DFT results

Compound, Space group, Theory, Calculated smallest valence-to-conduction band separation at the same k-point [eV]
CaBe2N2, I4/mcm, HSE06, 3.79
cadmium cyanamide (CdCN₂), R-3m, r2SCAN, 2.79
BiLi₅S₄, Immm, HSE06, 2.69
O₇Si₂V₂, Fd-3m, HSE06, 3.66